Simulation summary

We ran HSE06+D3(BJ) on Mo-on-Al substitution near the interface between an amorphous Al2O3 overlayer and a MoS2 monolayer (d = 2.0 Å from interface 1 into a-Al2O3, local coordination 4 × O) (remark: one site in one model; the defect moves or rebonds away from this site; this method missed its lab check) and found that its 95Mo isotropic hyperfine interaction at the main spin-bearing atom, charge state +2 is 77.2 MHz.